Simulation summary

Compound & System & Theory & VBM depth below vacuum [eV] \\
\hline
InSe & atomically thin sheet, biaxial in-plane strain ε = +2% & PBEsol+D3(BJ) & 5.95 \\
Sb2Se3 & atomically thin sheet, biaxial in-plane strain ε = -1% & DFT (PBE) & 5.18 \\